PET-MAD-S 1.6 (machine-learned potential) gives RbYCdN2 [P-4m2] (remark: without LO-TO splitting) a highest Γ-point phonon frequency of 409 1/cm.
PBEsol predicts that ordered W0.5Mo0.5Co [Cmmm] (constrained to the TaMoCo2 lattice) has a mean nearest-neighbour distance of 2.622 Å and an average of the 12 shortest interatomic distances from the W site of 2.641 Å.
PBEsol gives ordered Si0.5Ge0.5 [Imm2] (uniaxial strain ε = +0.8% along [100]) a lattice constant a of 3.953 Å, a b of 3.923 Å, a c lattice constant of 27.54 Å, a D_calc of 3.915 g/cm3, a mean nearest-neighbour distance of 2.394 Å and a shortest Ge nearest-neighbour distance of 2.395 Å.
PBEsol predicts that AuBi8Sb [C222] has a density of states within about 0.2 eV of the Fermi energy of 0.577 states/eV per atom.
PBE gives ordered In0.75Al0.25P [Amm2] (uniaxial strain ε = -2% along [010]) a largest Al–ligand distance in the first coordination shell of 2.456 Å and a mean transverse normal strain of 0.526 %.
PBE+D3(BJ) predicts that stannic selenide [P6_3mc] (constrained to the SnS2 lattice) has a mean nearest-neighbour distance of 2.679 Å and an average of the 3 shortest interatomic distances from the Se site of 2.680 Å.
r²SCAN gives Ga2BAs3 [P3m1] (at 1.5 GPa) a V/N of 19.4 Å^3/atom.
rev-vdW-DF2 predicts that CdSnS2 [P4mm] (at 1 GPa) has a lattice constant a of 5.000 Å, a c lattice constant of 3.744 Å, a D_calc of 5.239 g/cm3, a mean nearest-neighbour distance of 2.642 Å, a shortest Cd nearest-neighbour distance of 2.587 Å and a largest Cd–ligand distance in the first coordination shell of 2.587 Å.
PBE predicts that WNb [Imma] has a D_calc of 13.53 g/cm3, a mean nearest-neighbour distance of 2.777 Å, a lattice constant a of 3.230 Å, a b of 4.576 Å, a c lattice constant of 9.196 Å and an average of the 8 shortest interatomic distances from the Nb site of 2.818 Å.
PET-OMAD-S (machine-learned potential) gives Ca3NiReSe7 [I4mm] (at 1.5 GPa) a V/N of 21.9 Å^3/atom.
GW (G0W0 from PBE) gives cubic perovskite yttrium monoaluminate a calculated direct band gap of 5.248 eV.
SCAN gives MnFeCoNi9 [P4mm] a V/N of 10.7 Å^3/atom.
LDA gives ordered Sn0.125Ge0.625Si0.25 [R3m] a density of states within about 0.2 eV of the Fermi energy of 0.038 states/eV per atom.
PBE gives ordered In0.75Al0.25N [R3m] (biaxially strained by +1.6% in the (0001) plane) a (0001) out-of-plane strain of -0.871 %.
revPBE+D3(BJ) predicts that Li3Hg [Fm-3m] (biaxially strained by +1.6% in the (110) plane) has a density of states within about 0.2 eV of the Fermi energy of 0.415 states/eV per atom and a mean carrier speed at the Fermi energy of 7.934 10⁵ m/s.
PBEsol gives zinc germanium dinitride [R-3m] (remark: doubtful) a static ε_r of 58.0.
PBE gives CrFeAs2 [P-3m1] (biaxially strained by +1.5% in the (0001) plane) a density of states within about 0.2 eV of the Fermi energy of 0.689 states/eV per atom, a mean carrier speed at the Fermi energy of 3.201 10⁵ m/s, an electron spin polarization in an energy window around E_F of 49.74 %, a max. atomic spin moment m_s of 2.413 μ_B, an E_strained − E_unstrained of 4.588 meV per atom and a direction-averaged in-plane stress σ_ip (positive for tension) of 3.297 GPa.
AM05 predicts that SnSF2 [P4/mmm] has a density of states within about 0.2 eV of the Fermi energy of 1.072 states/eV per atom, a mean carrier speed at the Fermi energy of 1.615 10⁵ m/s, a G_H of 27.32 GPa, a Hill-averaged Young's modulus of 69.24 GPa, a C11 of 157.7 GPa and a C12 of 1.96 GPa.
PBE gives MnAlO3 [P-1] (+1.2% biaxial strain in the (001) plane) a V/N of 9.8 Å^3/atom.
PET-OMAD-S (machine-learned potential) gives selenious anhydride [P4_32_12] (remark: doubtful: the cell is unstable against strain in DFT) a C11 of -22.13 GPa, a C12 of 71.67 GPa, a C13 of 12.49 GPa, a C33 of 54.85 GPa and a C44 of 21.92 GPa.
PBE predicts that MgHg2S2Se [P3m1] has a V/N of 26.9 Å^3/atom.
PBE+D3(BJ) gives CuInSSe [P3m1] a density of states within about 0.2 eV of the Fermi energy of 0.177 states/eV per atom and a mean carrier speed at the Fermi energy of 2.665 10⁵ m/s.
PBE0 gives BaCaHf2O6 [Amm2] a calculated direct band gap of 6.456 eV.
BLYP predicts that TaRhCu2 [P4/mmm] (remark: doubtful: it includes the strain energy of another functional's geometry) has a formation energy per atom of 0.04 eV/atom.